First-principles data

- Cu (space group Fm-3m), Ru-C pair (Ru on Cu's site and interstitial C), 108-site supercell, 1.84 Å apart, sharing 4 host neighbours, C beside 5 Cu: r2SCAN meta-GGA (remark: not checked against measurements) E_bind (> 0 attractive, < 0 repulsive) 1.031 eV
- cubic Al (space group Fm-3m), complex of two ruthenium atoms replacing two aluminum atoms, supercell of 108 sites, pair distance 4.83 Å, ideal sites 4.88 Å apart, 2 shared host neighbours: r2SCAN meta-GGA (remark: this method missed its lab check on indium's pairs in Cu and Ag; the interaction reaches far, so further shells and periodic images may matter; may not be converged with the k-mesh) E_bind (> 0 attractive, < 0 repulsive) 0.086 eV
- lone titanium adatom on suspended monolayer 1H-WSe2 with one oxygen dopant replacing an Se atom of the upper face: HSE06+rVV10 on r²SCAN+rVV10 geometries (remark: the same calculation in r2SCAN+rVV10 missed its lab check; a lower state that displaces an atom of the sheet isn't counted) binding energy at the global-minimum site with respect to the free atom, positive if bound 2.71 eV, energy at the most stable site relative to an adatom on the pristine sheet -1.35 eV
- single Rh atom on freestanding 1H-WS2 monolayer with two adjacent S column vacancies (four S atoms missing): HSE06+rVV10 on r²SCAN+rVV10 geometries (remark: the same calculation in r2SCAN+rVV10 missed its lab check) binding energy at the global-minimum site with respect to the free atom, positive if bound 4.65 eV, energy at the penetration transition state, referenced to the free atom -2.39 eV, energy at the most stable site relative to an adatom on the pristine sheet -2.26 eV, energy difference between the penetration transition state and an adatom on the pristine sheet, positive if the transition state is higher 0.00 eV
- one Au atom on free-standing graphene with a single C vacancy, at 4% biaxial tension: r²SCAN+rVV10 (remark: this method missed its lab check) binding energy at the global-minimum site with respect to the free atom, positive if bound 3.63 eV, energy at the penetration transition state, referenced to the free atom -2.40 eV, formation energy at the most stable site, referenced to bulk Au 0.19 eV, transition-state energy for passing through the sheet, relative to bulk Au 1.41 eV, energy at the most stable site relative to an adatom on the pristine sheet -3.03 eV, energy difference between the penetration transition state and an adatom on the pristine sheet, positive if the transition state is higher -1.81 eV
- individual Ag atom on a free-standing 1H-WS2 membrane with a defect cut from its upper face by removing one W and three S atoms bonded to it: r²SCAN+rVV10 (remark: this method missed its lab check) binding energy at the global-minimum site with respect to the free atom, positive if bound 2.58 eV, energy at the penetration transition state, referenced to the free atom -2.16 eV, formation energy at the most stable site, referenced to bulk Ag 0.58 eV, transition-state energy for passing through the sheet, relative to bulk Ag 1.01 eV, energy at the most stable site relative to an adatom on the pristine sheet -1.88 eV, energy difference between the penetration transition state and an adatom on the pristine sheet, positive if the transition state is higher -1.45 eV
- single Bi atom on suspended single-layer 1H-WS2 with one V_S in the top face: rev-vdW-DF2 on r²SCAN+rVV10 geometries (remark: the same calculation in r2SCAN+rVV10 missed its lab check) binding energy at the global-minimum site with respect to the free atom, positive if bound 2.81 eV, energy at the penetration transition state, referenced to the free atom 6.44 eV, energy at the most stable site relative to an adatom on the pristine sheet -2.48 eV, energy difference between the penetration transition state and an adatom on the pristine sheet, positive if the transition state is higher 6.76 eV
- Cs atom adsorbed on divacancy-defective free-standing graphene: r²SCAN+rVV10 (remark: this method missed its lab check) binding energy at the global-minimum site with respect to the free atom, positive if bound 2.64 eV, energy at the penetration transition state, referenced to the free atom 5.40 eV, formation energy at the most stable site, referenced to bulk Cs -1.87 eV, transition-state energy for passing through the sheet, relative to bulk Cs 6.18 eV, energy at the most stable site relative to an adatom on the pristine sheet -0.90 eV, energy difference between the penetration transition state and an adatom on the pristine sheet, positive if the transition state is higher 7.15 eV